We ran derived from the RPA on the spins' coupling (on r2SCAN+U's orbitals) on α-NaFeO2 (R-3m) (remark: too small to rank the orders) and found that its RPA stabilization energy of the lowest antiferro- or ferrimagnetic order over FM is 0.8 meV per magnetic atom. We ran r2SCAN+U, at 0 K, by one route on KMnO6WY (P21, No. 4) and found that its Ps is 26.7 μC cm⁻². We ran r2SCAN meta-GGA on the (01-12) facet of Zr-Mn-Fe compound Zr2MnFe3 (R-3m, No. 166) and found that its γ_surf is 2.41 J m⁻². When the manganese iron gallium oxide MnFeGaO4 (Imma, No. 74) is calculated with HSE06 hybrid DFT, the largest atomic magnetic moment is 4.03 μB, the spontaneous magnetization is 0.00 T and the E(lowest non-FM order) − E(FM) is -115 meV per magnetic atom. As measured, MnFeGaO4 (spinel, Fd-3m) has a saturation moment per atom of 0.0786 μB (slowly cooled). We ran HSE06 hybrid DFT on N2OTiZn2 (P21, No. 4) and found that its calculated energy gap is 3.81 eV. When TlPaO3 (Pm-3m) is calculated with HSE06 hybrid DFT, the calculated energy gap is 4.13 eV. When the iron gallium oxide Fe9Ga7O24 (P1, No. 1) is calculated with r2SCAN meta-GGA, the calculated energy gap is 1.52 eV. When the Rh-Cu compound RhCu7 (Fm-3m, No. 225) is calculated with r2SCAN meta-GGA, the V/N is 11.8 Å3/atom.